First-principles data

Within TASK, an O vacancy near the interface of SiO2 on the polar faces of Al0.25Ga0.75N (1.0 Å into the amorphous SiO2 from interface 1, the metal face, (0001), of Al0.25Ga0.75N against SiO2, at a site bonded to 1 Al + 1 Si) (remark: one site in one model; shallow levels aren't counted; includes a wider rearrangement of the stack) is found to have a stable charge state at the VBM of Al$_{0.25}$Ga$_{0.75}$N of 2 e and a stable charge state at the CBM of Al$_{0.25}$Ga$_{0.75}$N of 0.00 e.